First-principles data

SnSiO4 in P2, -4.5% uniaxial strain along [010], other dimensions held; GGA-PBEsol; mean nearest-neighbour distance: 1.718 Å; shortest Si–neighbor distance in the first coordination shell: 1.617 Å; distance from Si to its farthest first-shell neighbor: 1.648 Å
Rb2WO4 in C2/m, +2.25% biaxial strain in the (001) plane, other dimensions held; GGA-PBEsol; mean nearest-neighbour distance: 2.082 Å; shortest O–neighbor distance in the first coordination shell: 1.785 Å; distance from O to its farthest first-shell neighbor: 1.786 Å
LaCuOSe in P4/nmm, no. 129, lattice fixed to that of LaCuOS; r2SCAN meta-GGA; mean nearest-neighbour distance: 2.403 Å; ⟨d⟩ from the Se site to its 4 NNs: 2.462 Å
WZrTe4 in P2_1/m, no. 11, lattice fixed to that of WMoTe4; PBE+D3(BJ); mean nearest-neighbour distance: 2.774 Å; ⟨d⟩ from the Zr site to its 8 NNs: 3.002 Å